DFT results

## Ge₂STe (space group P2₁/m, #11), (100) surface plane, 11.5 Å film
TASK results
ionization potential: 4.49 eV

## InGeTe₃, 2D sheet
TM results
ionization potential: 5.38 eV

## In₅NP₃As (space group Cm, #8), (010) surface plane, 4.0 Å film
HISS results
ionization potential: 6.23 eV

## LuScS₂Br₂ (space group Pmm2, #25), 2D sheet, 2 layers
HISS results
remark: doubtful
ionization potential: 7.89 eV

## HNiOCl (space group R3m), (010) surface, 9.7 Å film
HISS results
ionization potential: 8.25 eV

## Rb₂AuCuTe₂, (100) surface slab, about 8 Å thick (on the ordered crystal's own axes)
r2SCAN results
ionization potential: 3.53 eV

## BiSeBr (bismuth selenide bromide) (space group P3m1, #156), 2D sheet, 4 layers
HSE06+D3 results
remark: doubtful
ionization potential: 5.60 eV

## Cu₂CrS₄ (space group I4̄2m, #121), 2D sheet, 2 layers
rVV10 results
ionization potential: 5.55 eV